BaMgLaBiO<sub>5</sub> (#44)
functional: optPBE-vdW
hole eff. mass (directional harmonic avg.): 1.720 m₀